{"compound": "4H-SiC(000-1) with bilayer-height steps and H termination away from the reaction site", "system": "reaction SiH3CH3(g) → SiH2CH3* + H* (dissociative adsorption; SiH2CH3 goes to the C atom and H to the Si atom) at an atom of a step's edge and a top atom bonded to it (bare Si and bare C), 2.62 nm² surface cell", "method": "r2SCAN+rVV10", "product-state bond length of the newly formed Si–C bond [angstrom]": 1.87, "product-state bond length of the newly formed H–Si bond [angstrom]": 1.50}